Simulation summary

Compound	Case	Method	Remark	Bader charge of Co (ground state) [e]	Bader charge of Co (with the core hole, counting its charge) [e]	Local spin moment of Co (ground state) [μB]	Local spin moment of Co (with the core hole) [μB]
bare Co(0001)	surface Co atom (bonded to 9 Co, and to S of the adsorbate; 0.1 Å above the adsorbate-free surface's top heavy atom; one of 2 alike) beside reacted MeSH (split into CH3S (on Co) and H (on Co)), coverage 1.19 per nm²	r2SCAN on r2SCAN+rVV10 geometries	other products may be lower	0.08	-0.03	1.73	0.46